{"compound": "Co", "space_group": "Fm-3m, #225", "system": "[110] tensile deformation with full transverse and shear relaxation", "method": "GGA-PBEsol", "remark": "past the first instability in PBEsol", "shortest Co–Co bond length at peak stress among bonds present in the unstrained crystal [angstrom]": 2.44, "max. Co-Co interatomic distance at max. stress (zero-strain neighbor list) [angstrom]": 2.66}